[GGA-PBEsol] Si(001)-2×1 with adsorbed H on all spectator sites, band of the antisymmetric Ge-H stretch of GeH3 bonded to Ge (4 modes per cell) at the reacting site after the step Ge2H6(g) → GeH3* + GeH3* (at neighbouring atoms of two dimers in one row (bare Ge and bare Ge)), supercell cross-section 2.4 nm² (remark: the product may have lower forms): bond length averaged over the stretching bonds = 1.537 angstrom